DFT results

compound; system; method; remark; reaction energy E_rxn, non-interacting separate adsorbates [eV]
dissociation of adsorbed Mo(CH₃) into Mo* and CH₃* on Mo(110); -; optB88-vdW//rev-vdW-DF2; this method puts whole depositions too far uphill; -0.43
reaction RuO(dmpd)* → RuO* + dmpd* on Ru(10-15); dmpd: 2,4-dimethylpentadienyl; r2SCAN+rVV10//rev-vdW-DF2; this method puts whole depositions too far uphill; -0.92